Computed values

At the HSE level, a regular Si-Si bond with added 2 H near the interface of SiO2 on Si0.75Ge0.25(001) strained to Si (1.6 Å into the Si0.75Ge0.25 from interface 1) (remark: one site in one model; includes a wider rearrangement of the stack; its depth differs with its charge; not checked against measurements) shows a binding energy (positive if bound) relative to 2 separate atoms of interstitial H 8.3 Å into the Si0.75Ge0.25 (Fermi level at the VBM of Si0.75Ge0.25) of 1.97 eV, a binding energy (positive if bound) relative to 2 separate atoms of interstitial H 8.3 Å into the Si0.75Ge0.25 (Fermi level at mid-gap of Si0.75Ge0.25) of 2.88 eV and a binding energy (positive if bound) relative to 2 separate atoms of interstitial H 8.3 Å into the Si0.75Ge0.25 (Fermi level at the CBM of Si0.75Ge0.25) of 1.97 eV.